Computed values

AlRu (space group Pm-3m), freestanding 0.63 nm thick membrane with (110) surface orientation, made, slab of 3 atomic layers, ordered H adlayer (7.9 atoms/nm²) on the top surface, 300 K, transport along [001] / PBEsol on rescaled r2SCAN geometries (remark: not checked against measurements; functionals differ widely on its moments) / Sharvin conductance per unit width 8.52 G₀/nm / conductance per unit cross-section in the ballistic limit 1.05 ×10¹⁵ S/m² / area-normalized ballistic conductance relative to bulk 0.816 / bulk-normalized conductivity (CRTA, same τ as bulk) 0.553 / ballistic conductance relative to the clean film along the same crystal direction 0.964
NiSi (space group Pnma), freestanding 1.84 nm thick membrane with (010) surface orientation, made, slab of 11 atomic layers, ordered O adlayer (3.5 atoms/nm²) on the top surface, 300 K, transport along [100] / PBEsol on rescaled r2SCAN geometries (remark: not checked against measurements) / Sharvin conductance per unit width 11.4 G₀/nm / conductance per unit cross-section in the ballistic limit 0.484 ×10¹⁵ S/m² / area-normalized ballistic conductance relative to bulk 0.739 / bulk-normalized conductivity (CRTA, same τ as bulk) 0.539 / ballistic conductance relative to the clean film along the same crystal direction 0.787
Au (space group Fm-3m), freestanding 1.86 nm thick membrane with (100) surface orientation, made, thickness 9 ML, temperature 300 K, current direction [001] / PBEsol + non-self-consistent spin-orbit coupling on rescaled r2SCAN geometries (remark: not checked against measurements) / ballistic electrical conductance per unit width with a rigid -0.2 eV shift of the Fermi level 18.6 G₀/nm / ballistic electrical conductance per unit width with a rigid -0.1 eV shift of the Fermi level 19.0 G₀/nm / ballistic electrical conductance per unit width with a rigid +0.1 eV shift of the Fermi level 20.1 G₀/nm / ballistic electrical conductance per unit width with a rigid +0.2 eV shift of the Fermi level 20.5 G₀/nm
TiSi2 (space group Fddd), freestanding 0.5 nm thick membrane with (111) surface orientation, made, slab of 8 atomic planes at 300 K, two silicon-terminated surfaces, each cut 0.28 Å above the next silicon plane, current flow parallel to [10-1], indexed with a shortest and c longest / PBEsol on rescaled r2SCAN geometries (remark: not checked against measurements; partly reconstructed from the ideal cut) / Sharvin conductance per unit width 3.26 G₀/nm / conductance per unit cross-section in the ballistic limit 0.512 ×10¹⁵ S/m² / area-normalized ballistic conductance relative to bulk 0.874 / bulk-normalized conductivity (CRTA, same τ as bulk) 0.532
TaP (space group I41md), freestanding 0.65 nm thick membrane with (112) surface orientation, made, 6 atomic layers thick, inequivalent surfaces, Ta termination on top, current in the [1-10] direction at 300 K / PBEsol + non-self-consistent spin-orbit coupling on rescaled r2SCAN geometries (remark: not checked against measurements; functionals differ widely on its moments) / Sharvin conductance per unit width 3.45 G₀/nm / conductance per unit cross-section in the ballistic limit 0.413 ×10¹⁵ S/m² / area-normalized ballistic conductance relative to bulk 10.8 / bulk-normalized conductivity (CRTA, same τ as bulk) 5.29
CoSi2 (space group Fm-3m), freestanding 0.75 nm thick membrane with (110) surface orientation, made, thickness 4 ML, temperature 300 K, current direction [1-10] / PBEsol on rescaled r2SCAN geometries (remark: not checked against measurements) / ballistic electrical conductance per unit width with a rigid -0.2 eV shift of the Fermi level 6.41 G₀/nm / ballistic electrical conductance per unit width with a rigid -0.1 eV shift of the Fermi level 6.29 G₀/nm / ballistic electrical conductance per unit width with a rigid +0.1 eV shift of the Fermi level 7.81 G₀/nm / ballistic electrical conductance per unit width with a rigid +0.2 eV shift of the Fermi level 7.06 G₀/nm
Mo (space group Im-3m), free-standing 1.1 nm thick (100) film, 7 atomic layers, with 10.1 F atoms/nm² adsorbed in an ordered layer on the top face, 300 K, current along [001] / DFT (r2SCAN) (remark: not checked against measurements; its moments are unsure; a lower magnetic state may have been missed) / ballistic electrical conductance per unit width with a rigid -0.2 eV shift of the Fermi level 11.6 G₀/nm / ballistic electrical conductance per unit width with a rigid -0.1 eV shift of the Fermi level 12.0 G₀/nm / ballistic electrical conductance per unit width with a rigid +0.1 eV shift of the Fermi level 13.7 G₀/nm / ballistic electrical conductance per unit width with a rigid +0.2 eV shift of the Fermi level 13.6 G₀/nm
ScAl3 (space group Pm-3m), freestanding 0.71 nm thick membrane with (111) surface orientation, made, slab of 3 atomic layers, ordered N adlayer (3.5 atoms/nm²) on the top surface, 300 K, transport along [1-21] / RPBE on rescaled r2SCAN geometries (remark: not checked against measurements) / ballistic electrical conductance per unit width with a rigid -0.2 eV shift of the Fermi level 4.14 G₀/nm / ballistic electrical conductance per unit width with a rigid -0.1 eV shift of the Fermi level 4.16 G₀/nm / ballistic electrical conductance per unit width with a rigid +0.1 eV shift of the Fermi level 3.45 G₀/nm / ballistic electrical conductance per unit width with a rigid +0.2 eV shift of the Fermi level 3.53 G₀/nm
Ir (space group Fm-3m), free-standing 0.67 nm thick (111) film, 3 atomic layers, 300 K, current along [10-1] / PBEsol on rescaled r2SCAN geometries (remark: not checked against measurements) / Sharvin conductance per unit width 18.3 G₀/nm / conductance per unit cross-section in the ballistic limit 2.13 ×10¹⁵ S/m² / area-normalized ballistic conductance relative to bulk 1.04 / bulk-normalized conductivity (CRTA, same τ as bulk) 0.806
W (space group Im-3m), freestanding 0.67 nm thick membrane with (110) surface orientation, made, slab of 3 atomic layers, ordered N adlayer (7 atoms/nm²) on the top surface, 300 K, transport along [001] / RPBE on rescaled r2SCAN geometries (remark: not checked against measurements) / ballistic electrical conductance per unit width with a rigid -0.2 eV shift of the Fermi level 7.97 G₀/nm / ballistic electrical conductance per unit width with a rigid -0.1 eV shift of the Fermi level 8.82 G₀/nm / ballistic electrical conductance per unit width with a rigid +0.1 eV shift of the Fermi level 6.84 G₀/nm / ballistic electrical conductance per unit width with a rigid +0.2 eV shift of the Fermi level 6.32 G₀/nm
IrSi (space group Pnma), free-standing 0.42 nm thick (101) film, 6 atomic layers, both faces Ir-terminated and cut 0.21 Å above the next Si layer, 300 K, current along [10-1] / RPBE on rescaled r2SCAN geometries (remark: not checked against measurements; partly reconstructed from the ideal cut) / Sharvin conductance per unit width 2.21 G₀/nm / conductance per unit cross-section in the ballistic limit 0.407 ×10¹⁵ S/m² / area-normalized ballistic conductance relative to bulk 1.53 / bulk-normalized conductivity (CRTA, same τ as bulk) 2.17
Ru2Si (space group Pnma), freestanding 0.62 nm thick membrane with (001) surface orientation, made, [100] transport at 300 K, 10 atomic layers, two Si-terminated surfaces with an as-cut outer Si–Ru interlayer distance of 0.24 Å / PBEsol + non-self-consistent spin-orbit coupling on rescaled r2SCAN geometries (remark: not checked against measurements) / Sharvin conductance per unit width 4.89 G₀/nm / conductance per unit cross-section in the ballistic limit 0.618 ×10¹⁵ S/m² / area-normalized ballistic conductance relative to bulk 1.26 / bulk-normalized conductivity (CRTA, same τ as bulk) 1.44